compound; space group; system; method; remark; E_b of the most stable configuration found (E_b > 0 for attraction) [eV]
Mo; Im-3m; Ta-O pair (Ta on Mo's site and interstitial O), 108-atom host supercell; RPBE on rescaled r2SCAN geometries; not checked against measurements; 0.267